compound & symmetry & functional & average interband ε₂ between 800 and 2500 nm \\
\hline
FePt5 & #189 & r²SCAN & 68 \\
Ag4Au & #12 & r²SCAN & 16 \\
VNi6Ga & P4/mmm & r²SCAN & 67 \\
LaIrSb & P-62m & r²SCAN & 17 \\
Sc2NiIn & #123 & r²SCAN & 21 \\
ordered Ba0.5Sr0.5Ir & #38 & r²SCAN & 15 \\
YTi2 & Cmcm & r²SCAN & 35 \\
Ag5ZnGa & P4/mmm & r²SCAN & 26 \\